Computed values

GGA-PBEsol predicts that Fr2Au6Se3S [Cm] has a calculated density of 8.711 g/cm^3, a nearest-neighbor distance averaged over all atoms of 2.609 Å, a lattice parameter along the a axis of 15.23 Å, a b-axis length of 6.230 Å, a c-axis lattice parameter of 10.77 Å and a conventional unit cell angle β of 135.0 °.

DFT-LDA predicts that La2AsTe [#123] has a heat of formation of -1.60 eV atom⁻¹.